wurtzite BeO in P6₃mc, hexagonal, Au incorporated on the Be sublattice by hybrid DFT (HSE06) -> minimum Au–O interatomic distance in charge state +2 1.95 angstrom, off-center displacement of Au (charge state +2) 0.29 angstrom, minimum Au–O interatomic distance in charge state +1 1.96 angstrom, off-center displacement of Au (charge state +1) 0.21 angstrom, minimum Au–O interatomic distance in charge state 0 2.03 angstrom, off-center displacement of Au (charge state 0) 0.10 angstrom